First-principles data

1. GaOCl (Pca21): HSE06+D3 formation energy -1.70 eV atom⁻¹
2. SrUO4 (R-3m): r2SCAN formation energy -3.45 eV atom⁻¹; vs expt.: formation enthalpy = -1990.3 kJ/mol (α, 298.15 K, solution calorimetry)
3. CuInSe2 (P3m1), no spin: r2SCAN formation energy -0.45 eV atom⁻¹; vs expt.: CuInSe2 (I-42d): formation enthalpy = -200 kJ/mol
4. Na2Ca2NCl3 (R-3m, No. 166): r2SCAN formation energy -1.94 eV atom⁻¹
5. FrGaSi2O6 (C2221, No. 20): r2SCAN formation energy -2.68 eV atom⁻¹
6. Chevrel-phase NaMo6Se8: PBEsol formation energy -0.62 eV atom⁻¹
7. CaAu6Ge2 (P4/mmm, No. 123): r2SCAN formation energy -0.26 eV atom⁻¹
8. V3Pd7PH4 (Pmmm, No. 47): PBEsol formation energy -0.20 eV atom⁻¹
9. LiAlGeSe4 (I-4, No. 82): r2SCAN+rVV10 formation energy -0.80 eV atom⁻¹
10. Pd2AuTl3 (Cmmm, No. 65): r2SCAN+rVV10 formation energy -0.14 eV atom⁻¹
11. Os2Be (I4/mcm): PBEsol formation energy -0.03 eV atom⁻¹
12. RbHgScSe3 (Cmcm, No. 63): r2SCAN formation energy -1.29 eV atom⁻¹